Computed values

compound	symmetry	functional	remark	enthalpy of formation [eV atom⁻¹]
Zr$_{2}$Si$_{2}$CGe$_{3}$	#35	r2SCAN meta-GGA	-	0.12
cubic perovskite cesium cadmium fluoride	-	HSE06 hybrid DFT	-	-2.57
Ni$_{7}$Sb	#187	AM05	doubtful: it includes the strain energy of another functional's geometry	-0.05
Ti$_{2}$V$_{3}$Cu	#166	SevenNet-0 (machine-learned potential)	-	0.00
Y$_{3}$CoAg$_{2}$	#123	DFT (PBEsol)	-	-0.26
WMoCo6	P-6m2	LAK	doubtful: it includes the strain energy of another functional's geometry	0.33
Nb$_{4}$Co$_{3}$	#191	HSE06 hybrid DFT	-	0.17
Hf2TaCo9	R-3m	DFT (PBEsol)	-	-0.25
HfZrTi$_{2}$C$_{2}$N$_{2}$	#12	r2SCAN meta-GGA	-	-1.47
Cr$_{2}$WCo$_{5}$	#65	AM05	-	0.06
Ti2HfMoSe8	Cm, monoclinic	r2SCAN+rVV10	-	-1.05
TiTa$_{2}$Mo$_{5}$	#139	DFT-LDA	doubtful: it includes the strain energy of another functional's geometry	-0.14
Y$_{3}$InS$_{6}$	#36	PET-MAD-S 1.6 (machine-learned potential)	-	-2.03
IrNi3Cu2	P-3m1	r2SCAN+rVV10	-	0.06
SnCo2SeS2	C2/m	r2SCAN meta-GGA	-	-0.34
Ir5CuAl4	P4/mmm	PET-OMat-S (machine-learned potential)	-	-0.74